First-principles data

Crystal; Space group; System; Theory; Remark; Result
(101̄0) LaAgAl₄Ge₂ surface; R3̄m, rhombohedral; slab thickness = 6.1 Å; DFT-PBEsol; doubtful; N(E) within ~0.2 eV of EF 0.342 states/eV per atom
K2Ag2ZrS4; C2; neutral Zr vacancy, 36-atom cell, from the pure elements; DFT-r2SCAN; doubtful: it includes the strain energy of another functional's geometry; formation energy E_f 8.48 eV
Lu₄Rh₇Ge₆; Im3̄m, cubic; neutral Rh vacancy defect (v_Rh) (6-fold site), 34 atoms per supercell, pure elements as reference; DFT-r2SCAN; -; formation energy E_f 3.54 eV
(100) YNiP₂ surface; I4̄m2, tetragonal; slab thickness = 9.4 Å; DFT-HSE06; -; calculated band-gap energy 0.00 eV
TiSiO₄; Pmmm, orthorhombic; -; DFT (LDA); doubtful: it includes the strain energy of another functional's geometry; ΔHf -3.13 eV/atom
NbIrCo₂; P4/mmm, tetragonal; neutral Co vacancy defect (v_Co), 32 atoms per supercell, pure elements as reference; DFT-PBEsol; -; formation energy E_f 2.28 eV
MnBiS₂; C2/m, monoclinic; -; DFT-r2SCAN; doubtful; bulk modulus B0 68 GPa
cubic antiperovskite Ni₃ZnN; -; -; PBEsol+DMFT; -; "long-time d-shell moment in the paramagnet (maximum over sites) 0.098 μB; largest equal-time local magnetic moment of any d shell 1.016 μB"
Ta₂PdSe₆; C2/m, monoclinic; Bi replacing Se (Bi_Se) (site 2 of 3), 1 in every 18 substituted; HSE06+D3(BJ); -; N(E) within ~0.4 eV of EF 0.207 states/eV per atom
Ti2Ge; P4/nmm; (100) surface, 11.0 Å film; HSEsol; -; N(E) within ~0.2 eV of EF 0.895 states/eV per atom
ZnCrAlS₄; Imma, orthorhombic; Pb replacing Al (Pb_Al), 1 in every 4 substituted; r2SCAN+rVV10; -; substitutional energy 3.44 eV
La₆Ge₃I₅; P1̄, triclinic; Cl replacing I (Cl_I) (site 2 of 3), 1 in every 10 substituted; DFT-r2SCAN; -; substitutional energy -0.91 eV
(100) Sc₂V₃O₈ surface; C2/m, monoclinic; slab thickness = 5.0 Å; DFT-r2SCAN; -; IP 1.26 eV
Sr2Au4Al3Ge; P-4m2; neutral Al-on-Ge antisite, 40-atom cell; DFT-PBEsol; -; N(E) within ~0.4 eV of EF 0.420 states/eV per atom
Sr₃Zn₃SiGe₂; R32, rhombohedral; -; DFT-PBEsol; -; atomic volume 23.7 Å³/atom
Sn₃PtS₇Te; R3m, rhombohedral; -; DFT-r2SCAN; -; "unit-cell parameter a 7.583 Å; length of lattice vector c 17.67 Å"
CoPt2Ni; -; (100) film, about 9 Å thick ({110} on the underlying tetragonal axes), with Pd for the outermost Pt; DFT-PBEsol; -; magnetic moment 0.86 μB per atom
(101̄0) ScNb₂B₆ surface; P6/mmm, hexagonal; slab thickness = 18.6 Å; r2SCAN+D3(BJ); -; workfunction 4.92 eV
RhAu₇; Fm3̄m, cubic; Ga replacing Au (Ga_Au) (next to 12 Au), 1 in every 28 substituted; HSEsol; -; N(E) within ~0.4 eV of EF 0.374 states/eV per atom
BaI₂O₆; C2/c, monoclinic; S replacing O (S_O) (site 3 of 3), 1 in every 24 substituted; MACE-MPA-0 (machine-learned potential); -; substitutional energy 2.75 eV
Fr₃IrF₆; Fm3̄m, cubic; neutral interstitial O (Oᵢ), cell size N_atoms = 30; DFT-r2SCAN; doubtful: differences from other cells or methods may come from unequal k-meshes, smearings or other settings; max. atomic spin moment ms 1.010 μB
MgCdS2; P3m1; neutral Mg vacancy (site 2 of 3), 48-atom cell, from the pure elements; revTPSS; doubtful: it includes the strain energy of another functional's geometry; formation energy E_f 5.98 eV
TiCu₂Al₄; R3m, rhombohedral; Zr replacing Ti (Zr_Ti), 1 in every 4 substituted; DFT-r2SCAN; -; "unit-cell parameter a 2.835 Å; length of lattice vector c 45.39 Å; average distance from the dopant site to its 12 nearest neighbors 2.870 Å; relative change in volume per atom 1.783 %"
(100) Fe₄Pt₂Pd₂Ni surface; C2/m, monoclinic; slab thickness = 16.1 Å; DFT-HSE06; -; workfunction 4.34 eV
TiMoAl4; Imma; (110) surface, 8.2 Å film; DFT (LDA); -; "N(E) within ~0.2 eV of EF 0.810 states/eV per atom; max. atomic spin moment ms 0.000 μB"
(100) BiF₃ surface; Pnma, orthorhombic; slab thickness = 16.3 Å; vdW-DF3-opt1; -; IP 7.55 eV
(001) Pt₂Ni₅Ga₂ surface; C2/m, monoclinic; slab thickness = 11.0 Å; DFT-r2SCAN; -; "average nearest-neighbor distance 2.474 Å; film thickness measured between the outermost atomic centers 9.130 Å; minimum nearest-neighbour distance 2.417 Å"
Pt₃SeS₅; Cm, monoclinic; -; mTASK; doubtful; effective mass of electrons 0.35 mₑ
(100) ordered Ga₀.₆Al₀.₄P surface; C2, monoclinic; slab thickness = 17.2 Å; DFT-HSE06; -; surface formation energy 1.41 J m⁻²
(010) MgBeSe₂ surface; Cm, monoclinic; slab thickness = 7.7 Å; DFT-HSE06; -; "average nearest-neighbor distance 2.271 Å; film thickness measured between the outermost atomic centers 6.464 Å; minimum nearest-neighbour distance 2.144 Å"
TiSi2; P3212; Ag substituting for Ti, 1 in 9; HSE03; -; N(E) within ~0.4 eV of EF 0.303 states/eV per atom
Zn2GaNO2; Cmc21; Pb substituting for Ga, 1 in 6; HLE17; -; max. atomic spin moment ms 0.211 μB